DFT results

We ran PBE on a bcc chromium(110) slab (22.1 Å film) (remark: doubtful) and found that its average nearest-neighbor distance ⟨d_NN⟩ is 2.440 Å, its slab thickness between the outermost nuclei is 19.99 Å and its min. internuclear distance is 2.394 Å.
We ran PBEsol on aluminum on the zinc site (AlZn) in Mg3 O5 Zn2 [R-3m, rhombohedral] (1 in 14) (remark: doubtful) and found that its substitutional energy is -1.9 eV.